Simulation summary

According to rev-vdW-DF2//r2SCAN+rVV10, the reaction Al(iBu)3 → AlC8H18* + C4H8* + H* (in which further bonds part too; Al(iBu)3 = triisobutylaluminium) on Cu(111) (clean surface) (surface cell area 1.48 nm²) (remark: r2SCAN+rVV10 missed its lab check on barriers; a lower path may exist) has an activation barrier (from the adsorbed state) of 0.90 eV and a transition-state energy (relative to the separated reactants) of -0.46 eV.
At the transition-state theory on rev-vdW-DF2//r2SCAN+rVV10 level, the reaction MoCl5 → MoCl4* + Cl* on Ru(10-10) (clean surface) (0.92 nm² periodic slab, gas held at 10 Pa) (remark: this method missed its lab check on sticking probabilities; r2SCAN+rVV10's magnetism here may be an artefact) shows a log10 of the reverse rate constant in s⁻¹ (250 °C) of 4.3.
At the r2SCAN+rVV10 level, the reaction Mo(PhEt)2 → Mo(PhEt)* + PhEt (Mo(PhEt)2 = bis(ethylbenzene)molybdenum) on low-cristobalite SiO2(101) carrying 4.9 single (non-geminal) silanols per nm² (surface cell area 1.63 nm²) (remark: not checked against measurements) shows a reaction energy (from the separated reactants to the separated products) of 2.36 eV.
At the transition-state theory on rev-vdW-DF2//r2SCAN+rVV10 level, the reaction Mo(CO)6 → Mo(CO)5* + CO* at a full inhibitor layer of 1,3-dimethylimidazol-2-ylidene (bound by IMe → C5H7N2* + ½ H2; 3.4 per nm²) on clean TiN(100) (1.78 nm² periodic slab, gas held at 10 Pa) (remark: not checked against measurements; an unconfirmed saddle; its electronic state is in doubt; the adsorbed precursor is ionized, so this holds only at about one per cell; with estimated vibrations) shows a Arrhenius activation energy of the reaction from the adsorbed state (250 °C) of 0.64 eV, a log10 of the rate constant of the reaction from the adsorbed state in s⁻¹ (250 °C) of 4.5 and a log10 of the forward rate per site in s⁻¹, ignoring the reverse reaction (250 °C) of -2.0.